Crystal	System	Functional	Remark	per-cell infrared absorption intensity summed over x and y in the surface plane [km/mol]
alpha-cristobalite SiO2 (101) surface carrying 4.9 × 10¹⁴ single silanols/cm²	band of the torsion of OH bonded to Si (one mode per cell) at the reacting site before the step O-HfCl3* + MeNH2 → O-HfCl2(NHMe)* + HCl (earlier: HfCl4 binds at O-H and loses Cl as HCl), cell area 1.6 nm²	PBEsol	not checked against measurements; rough, from few k-points	120